1. orthorhombic TiWO5 (Amm2), +1.2% biaxial strain in the (001) plane: r2SCAN lattice constant a 3.807 Å, lattice constant b 3.849 Å, lattice constant c 12.63 Å, density 5.596 g/cm³, mean distance to the nearest neighbour 1.895 Å, shortest distance from O to its first shell of neighbours 1.808 Å
2. trigonal HfSi2CGe2 (P3m1): PBE (remark: doubtful: it includes the strain energy of another functional's geometry) formation energy 0.17 eV per atom
3. cubic Au6SbAsO8 (P23): PBEsol volume 14.4 Å³ per atom
4. 6H-SiC (P63mc): PBEsol calculated band gap 1.92 eV; vs measured: band gap 3.0 eV (6H, 300 K, indirect)